Simulation summary

In5Ga3Se8 (Pm), on the lattice of In5Ga3S8 by SCAN => directionally averaged hole effective mass (harmonic mean) 1.200 m₀
AlCd$_{2}$AgS$_{4}$ (I-42m) by TASK => directionally averaged hole effective mass (harmonic mean) 1.494 m₀
H$_{4}$CoO$_{2}$F$_{2}$ (C2/m) by rev-vdW-DF2 (remark: doubtful) => directionally averaged hole effective mass (harmonic mean) 6.816 m₀
In$_{4}$CuAg$_{3}$Te$_{8}$ (P-4) by r2SCAN meta-GGA => directionally averaged hole effective mass (harmonic mean) 0.162 m₀
Sn$_{2}$Ca$_{4}$S$_{3}$O$_{5}$ (Pm) by WC (remark: doubtful) => directionally averaged hole effective mass (harmonic mean) 0.762 m₀
ordered Ga$_{0.25}$Al$_{0.75}$N (C2/m) by TASK (remark: doubtful) => directionally averaged hole effective mass (harmonic mean) 0.793 m₀
PbAg2GeO4 (I222) by GGA-PBEsol => directionally averaged hole effective mass (harmonic mean) 0.853 m₀
PbCu$_{2}$GeS$_{2}$Se$_{2}$ (C2) by GGA-PBEsol (remark: doubtful: it relaxed to a cell whose proportions differ from the given one's by over 8%) => directionally averaged hole effective mass (harmonic mean) 0.836 m₀
GaAl3P3Sb (R3m) by DFT-LDA => directionally averaged hole effective mass (harmonic mean) 0.258 m₀, G$_{VRH}$ 44.80 GPa, modulus of elasticity (Hill average) 112.9 GPa, elastic stiffness constant C$_{11}$ 145.3 GPa, elastic stiffness constant C$_{12}$ 48.13 GPa
SnSi5N8 (Pm), +6.75% shear strain between [010] and [001] by GFN1-xTB (tight binding) => directionally averaged hole effective mass (harmonic mean) 2.223 m₀, energy relative to the unstrained structure 9.803 meV atom⁻¹, tangential stress 4.016 GPa
SrMgSn2O6 (R3), on the lattice of MgCdSn2O6 by r2SCAN meta-GGA (remark: doubtful) => directionally averaged hole effective mass (harmonic mean) 2.857 m₀
ordered PbSnSe$_{0.25}$Te$_{1.75}$ (R3m) by r2SCAN meta-GGA (remark: doubtful) => directionally averaged hole effective mass (harmonic mean) 0.089 m₀
PtZrHfS$_{6}$ (Cm) by r2SCAN+rVV10 => directionally averaged hole effective mass (harmonic mean) 0.697 m₀, G$_{VRH}$ 22.65 GPa, modulus of elasticity (Hill average) 56.33 GPa, Hill-averaged Poisson ratio 0.244
CuAu-ordered InGaP2 (P-4m2), on the lattice of InAlP2 by GGA-PBEsol => directionally averaged hole effective mass (harmonic mean) 0.160 m₀
Zn$_{3}$SeTe$_{2}$ (C222) by GLLB-SC (remark: doubtful) => directionally averaged hole effective mass (harmonic mean) 0.352 m₀
ZnCd$_{5}$S$_{3}$Se$_{3}$ (P3m1), -0.75% isotropic strain within the (10-10) plane by GGA-PBEsol => directionally averaged hole effective mass (harmonic mean) 0.237 m₀, energy relative to the unstrained structure 0.857 meV atom⁻¹, average in-plane stress (σ$_{xx}$ + σ$_{yy}$)/2 (tensile > 0) -0.597 GPa
C16H11ITe (P1) by r2SCAN+D3(BJ) (remark: doubtful) => directionally averaged hole effective mass (harmonic mean) 3.232 m₀
ZnMg$_{2}$O$_{3}$ (I4/mmm), +0.5% isotropic strain within the (100) plane by GGA-PBEsol (remark: doubtful) => directionally averaged hole effective mass (harmonic mean) 0.837 m₀
m-GaTe by rev-vdW-DF2 => directionally averaged hole effective mass (harmonic mean) 0.220 m₀ [measured: hole mass 1.34 m_e (monoclinic)]
monoclinic CaSi$_{2}$O$_{5}$ by BLYP (remark: doubtful) => directionally averaged hole effective mass (harmonic mean) 2.537 m₀
ordered Cd$_{0.75}$Hg$_{0.25}$S$_{0.25}$Se$_{0.75}$ (Pm) by r2SCAN meta-GGA => directionally averaged hole effective mass (harmonic mean) 0.205 m₀, median optical transition energy 4.746 eV
Zn$_{3}$Cd$_{3}$S$_{4}$Se$_{2}$ (C2/m), at the lattice parameters of Cd$_{3}$Sn$_{3}$S$_{4}$Se$_{2}$ by GGA-PBEsol (remark: doubtful: the gap is so narrow that the bands may be inverted) => directionally averaged hole effective mass (harmonic mean) 0.733 m₀
TaScN$_{2}$O (Fmmm) by SCAN => directionally averaged hole effective mass (harmonic mean) 0.387 m₀
WPbO$_{4}$ (I4$_{1}$/amd) by r2SCAN meta-GGA => directionally averaged hole effective mass (harmonic mean) 0.725 m₀, G$_{VRH}$ 17.70 GPa, modulus of elasticity (Hill average) 49.06 GPa, elastic stiffness constant C$_{11}$ 118.8 GPa, elastic stiffness constant C$_{12}$ 34.03 GPa